Simulation summary

tetragonal Cu2InAlSe4 [I-42m] / PBE0 / average volume per atom: 23.3 Å3/atom
trigonal SrFe2Sb2 [P-3m1] / HSE06 (remark: doubtful: it relaxed to a cell whose proportions differ from the given one's by over 8%; without LO-TO splitting) / ω_max(Γ): 223 cm⁻¹